Simulation summary

formula & space group & system & functional & remark & result \\
\hline
NaCl-type MgO supercell (16 f.u.) with 1 Hf substituting for Mg and 1 Mg vacancy & - & lowest-energy ordering found, stress-free, I4/mmm symmetry, pseudocubic a ≤ b ≤ c, single-domain clamped crystal at 0 K & GGA-PBEsol & not checked against measurements; r2SCAN+rVV10 misses the rise in permittivity seen in real (Be,Mg)O films & dielectric constant along c between fields of ±1 MV/cm 12.0; induced dipole moment per unit volume along c in a 1 MV/cm field 0.98 μC cm⁻²; energy-storage density W at E = 1 MV/cm (E ∥ c) 0.49 J/cm³ \\
amorphous In-Ga-Zn-O (In:Ga:Zn = 3:1:2) & - & O atom (of a hydroxyl; neighbours Ga at 1.89 Å (which has 5 O), In at 2.27 Å (5 O); H at 0.973 Å; 0.97 Å from the defect) at interstitial H (charge -1; as a hydroxyl; nearest metals Ga at 2.4 Å, Ga at 2.5 Å, In at 2.6 Å, In at 2.7 Å and Zn at 3.2 Å) & HSE06 on r²SCAN geometries & such values missed their lab check; a learned potential made the glass; it may ionize in a larger cell; metals trap two of the electrons, and in HSE06 such forms are almost never as stable as charge +1 & ¹⁷O NMR quadrupolar coupling parameter C_Q 7.13 MHz; EFG tensor asymmetry 0.69 \\
amorphous InGaZnO4 slab bearing 6.9 OH per square nanometer of surface & - & gain peak (mostly the bend of OH bonded to Ga and In; the higher in wavenumber of 2 such) in the infrared difference spectrum (after less before, reacting groups only, field normal to the surface, 20 cm-1 line width) of the step O-H* + O-WF5* → (O)2WF4* + HF (earlier: WF6 binds at O-H and loses F as HF), A_cell = 1.2 nm² & r²SCAN+rVV10 & such values missed their lab check in r2SCAN+rVV10; one small patch, and a learned potential made the glass; the product may have lower forms & band position (harmonic approximation) 1133 1/cm \\
Ru(0001), with a quarter layer of O in hcp hollows (2×2) & - & O atom (bonded to C, and to Ru of the surface; accepting an H bond from O) of intact adsorbed 2,2,6,6-tetramethyl-3,5-heptanedione (enol), coverage 0.57 per nm² & r²SCAN+rVV10 & - & d_O-C 1.27 Å; oxygen–ruthenium bond distance to the surface 2.48 Å; d(H···A) of the H-bond accepted from O 1.52 Å; height h above the top non-H atom of the adsorbate-free slab 1.3 Å \\
cubic TiSrO3 & - & point defect Au_Ti & r²SCAN with HSE06 band edges & a further charge may be stable & highest thermodynamically stable charge state 1 e; minimum stable charge state -3 e \\
CF2/Rh(100) adsorption system & - & - & r²SCAN+rVV10//rev-vdW-DF2 & the same calculation in rev-vdW-DF2 missed its lab check & reaction energy to form it from the gases HF, CH4 and H2 1.63 eV \\
S-substituted Si (Fd-3m, dopant site fraction 3.12%, dopant density 1.5×10²¹ cm⁻³) & - & periodic charge-neutral doping, pristine r2SCAN lattice constants, SOC not included & HSE06 on r²SCAN geometries & not checked against measurements; a negative gap means that bands overlap; its carriers are neither clearly free nor bound & calculated lowest unoccupied minus highest occupied band energy in the doped supercell over the k-point set -0.027 eV \\
quartz (SiO2) & #154 & point defect Li_i, C2-symmetric defect with net charge +1 & r²SCAN & - & average distance between the defect Li atom and 4 neighboring O atoms 1.957 Å; net μ_spin 0 μB \\
cubic Y2O3 & #206 & point defect P_i, lowest-energy structure on the migration pathway & HSE & a rival form or path lies close; not checked against measurements & Ω_rel for q = -1 with EF at the valence-band maximum 17.0 Å3; relaxation volume in charge state -1 with the Fermi level at the conduction band minimum 12.4 Å3 \\
SiH3Cl adsorbed on Si-terminated PtSi(011) (axes b < a < c) precovered with 3.8 CH2CHCH2 per nm² & - & lateral cell area: 1.58 nm² & rev-vdW-DF2 & - & Si-H bond length of the adsorbed species 1.49 Å; Si-Cl bond length of the adsorbed species 2.08 Å \\
ZnO & - & point defect Ba_Zn, N_defect = 1E+20 cm-3, zero defect charge & PBEsol (partly with r²SCAN force constants) + T-matrix and Boltzmann transport & the same calculation in r2SCAN missed its lab check & average phonon-defect scattering rate at 1.5 THz due to the mass difference only 2.1 ns⁻¹; average phonon-defect scattering rate at 2 THz due to the mass difference only 14 ns⁻¹; average phonon-defect scattering rate at 3 THz due to the mass difference only 24 ns⁻¹; average phonon-defect scattering rate at 4 THz due to the mass difference only 18 ns⁻¹ \\
[LaBr(H2O)7]²⁺(aq) & - & SAPR coordination, 2S+1 = 1 & ωB97M-V/SMD//B3LYP-D4 with no outer waters & - & HOMO level -9.469 eV; E(LUMO) (may correspond to a diffuse state) 0.216 eV; Gibbs energy of solvation in a continuum solvent -998.8 kJ/mol; dipole moment (origin at the center of mass) 18.53 D \\